First-principles data

crystal & symmetry & case & functional & remark & result \\
\hline
gaseous GaC12H33OSi3 in the saturated vapor over solid Ga2(C4H11OSi)2(CH2SiMe3)4 (C4H11OSi has SMILES C[Si](C)(C)C[O-], CH2SiMe3 has SMILES C[Si](C)(C)[CH2-]) & - & molecular solid, space group: P$\bar{1}$, formula units per primitive cell: 2 & r2SCAN-D4//rev-vdW-DF2 & the same calculation in rev-vdW-DF2 missed its lab check on differences between like compounds; melting and decomposition are ignored; this method overstates metal-organics' vapor pressures, on average over tenfold & y$_{i}$ at T$_{sat}$(1 Torr) 5.2e-05 \\
baddeleyite (O$_{2}$Zr) & - & Al–C defect pair (Al$_{\mathrm{Zr}}$–C$_{\mathrm{O}}$), charge 0, spin 1/2, on the O site with 3 Zr at a mean 2.09 Å, about C1 symmetry, nucleus: Zr with 7 O at 2.06 to 2.29 Å and 1 C at 2.78 Å, 2.78 Å from the atom with the most spin & DFT-HSE06 & this charge is never the stable one; the isotropic part is numerically unsure by about 3 MHz; the isotropic part lacks core polarization & ⁹¹Zr principal hyperfine coupling constant of smallest magnitude 6.44 MHz; ⁹¹Zr hyperfine interaction tensor eigenvalue of second-largest magnitude 13.5 MHz; A(⁹¹Zr) principal value (largest in magnitude) 14.8 MHz \\
rutile O$_{2}$Sn & - & Nb–vacancy defect pair (Nb$_{\mathrm{Sn}}$–Va$_{\mathrm{Sn}}$), most stable configuration of each charge state & DFT-HSE06 & the supercell may bias an open shell's anisotropy; not checked against measurements & ε(-2/-3) − E$_{VBM}$ at ΔV/V = -1.5% (hydrostatic) 2.119 eV; ε(-2/-3) − E$_{VBM}$ at ΔV/V = +1.5% (hydrostatic) 2.075 eV; thermodynamic transition level ε(-2/-3) relative to the valence band maximum under -2% biaxial strain in the (001) plane 2.121 eV; thermodynamic transition level ε(-2/-3) relative to the valence band maximum under +2% biaxial strain in the (001) plane 2.086 eV; defect level E(-2/-3) − E$_{v}$ in the most stable orientation, uniaxially stressed along [100] to -1% strain 2.109 eV; defect level E(-2/-3) − E$_{v}$ in the most stable orientation, uniaxially stressed along [100] to +1% strain 2.105 eV \\
WSi2 & I4/mmm & K on Si's site, rich limits set by the pure elements or spontaneous vacancies, ignoring other compounds & DFT-r2SCAN & not checked against measurements; may not be converged with the cell's size & K impurity formation energy in the W-rich limit, referenced to bulk K 6.58 eV; K impurity formation energy in the Si-rich limit, referenced to bulk K 7.05 eV \\
Si$_{0.5}$Ge$_{0.5}$(100)-2×1 with one F saturating the dangling bond of each dimer atom & - & etch step (*Ge)(*Si)GeF2 + HF(g) → (*Ge)GeF3 + *SiH (HF breaking the Ge-Si back bond; once the site has reacted with 1 F2), reactive Ge, pre-reaction bond lengths F 1.72, F 1.78, Si 2.40, Ge 2.43 Å, 2.40 Å bond broken, 1.22 nm² supercell & HSE06-D3(BJ)//r2SCAN+rVV10 with a CCSD(T) cluster correction & r2SCAN+rVV10 missed its lab check on barriers; one random arrangement of the alloy & activation barrier relative to the adsorbed reactants 2.36 eV; E(TS) − E(separated reactants) 1.92 eV; activation energy of the reverse reaction 2.06 eV \\
hafnon (HfO$_{4}$Si) & - & Sn incorporated on the Hf sublattice (Sn$_{\mathrm{Hf}}$), M$_{tot}$ = 1 μ_B at q = +1, M$_{tot}$ = 0 μ_B at q = 0 & DFT-HSE06 & from an extrapolated curve; such values missed their lab check & Franck–Condon shift d$_{FC}$ in charge state +1, from the geometry of charge state 0 1.10 eV; S$_{HR}$ in charge state +1, from the geometry of charge state 0 32 \\
Au & Fm-3m & free-standing 0.71 nm thick (111) film, 3 atomic layers, with 6.8 F atoms/nm² adsorbed in an ordered layer on the top face & PBEsol on rescaled r2SCAN geometries & this method missed its lab check on elements' work functions & average work function of the top and bottom surfaces 6.22 eV \\
hydroxylated m-HfO$_{2}$($\bar{1}$11) with 2.3 terminal OH, 2.3 bridging OH and 2.3 H$_{2}$O per nm² & - & Hf atom (in C6H19HfN3; bonded to 3 N, and to 3 O of the surface) of reacted Hf(NMe2)4 (split into C6H19HfN3 (with H from the slab, on Hf and O) and C2H7N (with H from the slab, with no bond to the surface)), adsorbed at an areal density of 0.76/nm² & r2SCAN ΔSCF on r2SCAN+rVV10 geometries & not checked against measurements; other products may be lower; less sure for a transition metal in a compound & XPS chemical shift of Hf 4f7/2 with respect to Hf bonded to 4 N in TDMAHf vapor 0.61 eV; initial-state Hf 4f7/2 binding-energy shift with respect to Hf bonded to 4 N in the gas-phase Hf(NMe2)4 molecule 1.51 eV; final-state (screening) contribution to the Hf 4f7/2 core-level shift relative to Hf bonded to 4 N in gaseous Hf(NMe2)4 -0.90 eV \\